| compound | symmetry | system | experimental value | functional | remark | result |
|---|---|---|---|---|---|---|
| Al1 Ge2 In1 Sr1 | P3m1, #156 | (11-20) surface plane, 8.7 Å thick | - | optB88-vdW | - | electron affinity (EA) 3.7 eV |
| C1 Ga1 V2 | P63/mmc, #194 | Bi_Ga center, 1 out of 8 | - | vdW-DF2 | - | mean density of states in a window of roughly ±0.4 eV centred on EF 0.784 states/eV per atom |
| Ag1 Bi1 Sn1 | I4mm, #107 | - | - | BLYP | - | mean density of states in a window of roughly ±0.2 eV centred on EF 0.476 states/eV per atom |
| Br6 Ca1 Cs1 Sb1 | P312, #149 | - | - | r2SCAN+SOC | - | CBM effective mass 1.46 m₀ |
| Al2 B1 Ga2 N5 | Imm2, #44 | - | - | DFT-r2SCAN | - | computed widest DOS gap near the Fermi level EF 3.581 eV; computed energy separation between the highest filled and lowest empty states 3.581 eV |
| LaVOSe2 | C2/m | (010) surface, 7.8 Å film | - | DFT-r2SCAN | - | ionization energy 4.3 eV |
| C4 Ge2 Si5 Sn1 | Pm, #6 | neutral V_Si center (site 2 of 5), 24-atom host supercell | - | DFT-HSE06 | doubtful | mean density of states in a window of roughly ±0.4 eV centred on EF 0.096 states/eV per atom |
| Y3Au2Zn | P4/mmm | (110) surface, 7.5 Å film | - | DFT-PBEsol | doubtful | mean density of states in a window of roughly ±0.2 eV centred on EF 1.012 states/eV per atom |
| Mg9 Sr1 Y2 | R-3m, #166 | neutral V_Sr center, supercell size: 48 atoms, reference: pure elements | - | DFT-PBEsol | - | formation energy 2.2 eV |
| BaLa2Zn3 | P4/mmm | neutral Zn vacancy (14-fold site), 24-atom cell | - | DFT-r2SCAN | - | mean radial shift ⟨Δr⟩ of the defect's first neighbours (negative if inward) 0.006 Å; displacement d_max of the most displaced host atom 0.046 Å |
| Al7 As5 Ga1 P3 | Pm, #6 | neutral V_As center (site 4 of 5), 32-atom host supercell | - | DFT-r2SCAN | doubtful | net spin magnetisation per cell 1 μ_B |
| Al6 Ru1 | Cmcm, #63 | Hg_Al center (site 3 of 3), 1 out of 24 | - | DFT-r2SCAN | - | ΔE_sub 1.0 eV |
| Cd1 S1 | R3m, #160 | neutral V_Cd center (site 2 of 3), 24-atom host supercell | - | DFT-r2SCAN | - | mean radial shift ⟨Δr⟩ of the defect's first neighbours (negative if inward) 0.011 Å; displacement d_max of the most displaced host atom 0.113 Å |
| O2 Sr1 Zn1 | Pnma, #62 | (100) surface plane, 5.8 Å thick | - | DFT-r2SCAN | doubtful: the cells may differ in a second way, such as a distortion that only some of them made, so their differences needn't come from the stated change | electron affinity (EA) 3.3 eV |
| In2 N4 Sc1 Y1 | P4mm, #99 | - | - | DFT (LDA) | doubtful: it includes the strain energy of another functional's geometry | ΔHf -1.1 eV atom⁻¹ |
| Al1 In1 La2 Pd4 | P-3m1, #164 | Sn_In center, 1 out of 4 | - | DFT-HSE06 | doubtful: it includes the strain energy of another functional's geometry | ΔE_sub -0.2 eV |
| Al5 Sr2 Zn3 | P-4m2, #115 | neutral Zn_Al center (site 2 of 4), 30-atom host supercell | - | DFT-r2SCAN | - | mean radial shift ⟨Δr⟩ of the defect's first neighbours (negative if inward) -0.052 Å; displacement d_max of the most displaced host atom 0.052 Å |
| Ag2 Au1 Pt1 | P-6m2, #187 | (11-20) surface plane, 8.4 Å thick | - | DFT (LDA) | - | mean density of states in a window of roughly ±0.2 eV centred on EF 0.550 states/eV per atom |
| Cu3Au-type TiPt3 | - | - | - | v2-sregTM | - | mean density of states in a window of roughly ±0.4 eV centred on EF 0.746 states/eV per atom |
| rhombohedral InSe | - | - | band gap = 1.25 eV (γ, single crystal, 298 K, PL peak energy, exfoliated multilayer flake about 20 nm thick, photoluminescence) | DFT-HSE06 | - | computed widest DOS gap near the Fermi level EF 1.157 eV; computed energy separation between the highest filled and lowest empty states 1.157 eV |
| Ba2 H6 Os1 | Fm-3m, #225 | (111) surface plane, 4.6 Å thick | - | GLLB-SC | - | computed minimum direct band gap 4.506 eV |
| Br2 Ca1 Hg1 | R-3m, #166 | (11-20) surface plane, 18.7 Å thick | - | DFT-PBEsol | - | avg. NN distance rNN 2.910 Å; vertical distance between the film's topmost and bottommost nuclei 17.04 Å; minimum atomic pair distance r_min 2.723 Å |
| Mo1 N3 Y1 | P21/m, #11 | - | - | optB86b-vdW | - | computed band gap Eg 1.3 eV |
| Ag1 Cu6 Pt1 | P4/mmm, #123 | neutral Pt_Ag center, 32-atom host supercell | - | HSEsol | - | mean density of states in a window of roughly ±0.4 eV centred on EF 0.190 states/eV per atom |